DFT results

Zn2Mg2S3Te (space group Amm2, no. 38), -2.4% uniaxial strain along [010] / PBE0+SOC / calculated band gap: 2.61 eV
copper(I) sulfide (space group C2/m, no. 12) / r2SCAN+D3(BJ) (remark: doubtful; without LO-TO splitting) / highest zone-center phonon: 282 cm-1